Calculated properties

HSE06 run on diamond (carbon), Fe interstitial defect (Feᵢ), neutral defect with 2 unpaired electrons (remark: from a small supercell, whose images affect the defect strongly) finished: iron–carbon separation for the 5th to 7th closest neighbouring carbon atoms = 1.84 Å, radial spring constant between iron and the 5th to 7th closest carbon atoms = 18.1 eV/Å², iron–carbon separation for the 8th to 10th closest neighbouring carbon atoms = 2.00 Å, radial spring constant between iron and the 8th to 10th closest carbon atoms = 10.1 eV/Å²